Simulation summary

When the reaction N-H* + HfCp2Cl2 → N-Hf(C5H5)2Cl* + HCl (HfCp2Cl2 = dichlorobis(cyclopentadienyl)hafnium) on a-Si₃N₄ with an areal density of 4.3 per nm² for NH₂ and 4.3 per nm² for NH (in-plane cell area 1.16 nm²) is calculated with HSE06-D3(BJ)//r2SCAN+rVV10 (remark: r2SCAN+rVV10 missed its lab check on barriers; its edge-sharing tetrahedra may be unusually reactive; one patch of a glass that a learned potential made; the slab has a lower form), the transition-state energy (relative to the separated reactants) is -0.20 eV.
We ran rev-vdW-DF2//r2SCAN+rVV10 on the reaction Si-H* + Hf(NMe2)4 → Si-NMe2* + HfH(NMe2)3 (Hf(NMe2)4 = tetrakis(dimethylamido)hafnium) at a full inhibitor layer of butylphosphonic acid (bound by BuPO3H2 + H* → PC4H10O3* + H2; 5.1 per nm²) on Si(100)-(2×1):H with one H per dimer atom (in-plane cell area 1.18 nm²) (remark: not checked against measurements; a surface atom is drawn up, over an unknown barrier; from a constrained structure, not a true saddle; other bonds change too) and found that its transition-state energy (relative to the separated reactants) is 5.05 eV and its activation barrier (from the adsorbed state) is 5.66 eV.
When the reaction O-H* + MoO2Cl2 → O-MoO2Cl* + HCl at a full inhibitor layer of aniline (bound by aniline + OH* → C6H6N* + H2O; 4.2 per nm²), less one molecule per cell, on non-crystalline HfO₂ with 6.7 surface OH groups per square nanometer (in-plane cell area 1.19 nm²) is calculated with HSE06-D3(BJ)//r2SCAN+rVV10 (remark: not checked against measurements; a higher saddle may lie on the way; one patch of a glass that a learned potential made), the transition-state energy (relative to the separated reactants) is -0.01 eV, the activation barrier (from the adsorbed state) is 1.28 eV and the shift of the transition-state energy by the inhibitor (inhibited less uninhibited surface, each at its best site) is 1.15 eV.
We ran optB88-vdW//r2SCAN+rVV10 on the reaction SiH3(NSi2H6) → SiH2(NSi2H6)* + H* at a full inhibitor layer of aniline (bound by aniline → C6H6N* + ½ H2; 2.0 per nm²), less one molecule per cell, on bare tungsten(110) (in-plane cell area 1.48 nm²) (remark: not checked against measurements) and found that its transition-state energy (relative to the separated reactants) is -4.91 eV, its activation barrier (from the adsorbed state) is 0.01 eV, its shift of the transition-state energy by the inhibitor (inhibited less uninhibited surface, each at its best site) is 0.45 eV and its reaction energy (from the separated reactants to the adsorbed products) is -5.26 eV.